Simulation summary

Formula & Functional & Remark & Result \\
\hline
a-Nb22.4La6.1Si2.1O69.4 & r2SCAN+rVV10 & a learned potential made the glass; this method failed its lab check; its conductivities tend to be low & Allen–Feldman thermal conductivity κ_AF at T = 600 K 0.856 W m-1 K-1 \\
amorphous germanium-antimony-tellurium-selenium (11 at.% Ge, 43 at.% Sb, 21 at.% Te and 25 at.% Se) & r2SCAN+rVV10 & a learned potential made the glass & constant-volume specific heat (harmonic approximation, 500 K) 0.231 J/(g K); constant-volume specific heat (harmonic approximation, 600 K) 0.232 J/(g K) \\
cobalt-tungsten-boron amorphous alloy (75 at.% Co, 5 at.% W and 20 at.% B) & r2SCAN & a learned potential made the glass & constant-volume specific heat (harmonic approximation, 500 K) 0.423 J/(g K); constant-volume specific heat (harmonic approximation, 600 K) 0.431 J/(g K) \\
a-Al22.6Hf10Ti4.5O62.9 & r2SCAN with HSE06's shift & a learned potential made the glass & theoretical Tauc-plot optical bandgap 4.282 eV; real part of the refractive index at 633 nm 1.908 \\